Simulation summary

- AlN (P63mc) with Te on 2.78% of the N sites (1.3×10²¹ cm⁻³), periodic array of neutral dopants, at the undoped r2SCAN lattice, site symmetry m, no spin-orbit coupling: r²SCAN (remark: not checked against measurements) doping-induced conduction band edge shift (aligned at the host cores) -0.048 eV, spectral weight P_Km(k) of the conduction band edge state 65 %, projection of the CBM state onto Te 0.8 %, energy of the minority-spin conduction band edge relative to the majority-spin edge -0.119 eV
- 3C-SiC (F-43m) with Zn on 3.12% of the Si sites (1.5×10²¹ cm⁻³), periodic array of neutral dopants, at the undoped r2SCAN lattice, no spin-orbit coupling: TASK on r2SCAN geometries (remark: not checked against measurements; its carriers are neither clearly free nor bound) doping-induced conduction band edge shift (aligned at the host cores) 0.165 eV, spectral weight P_Km(k) of the conduction band edge state 96 %, projection of the CBM state onto Zn 2.6 %, energy of the minority-spin conduction band edge relative to the majority-spin edge 0.010 eV
- heavily In-doped diamond (Fd-3m, doping concentration 2.8 × 10²¹ cm⁻³, 1.56% of C lattice sites), non-SOC calculation, ordered array of neutral impurities, host at its undoped r2SCAN lattice constants: r²SCAN (remark: not checked against measurements) doping-induced conduction band edge shift (aligned at the host cores) 0.050 eV, spectral weight P_Km(k) of the conduction band edge state 88 %, projection of the CBM state onto In 3.5 %, energy of the minority-spin conduction band edge relative to the majority-spin edge 0.020 eV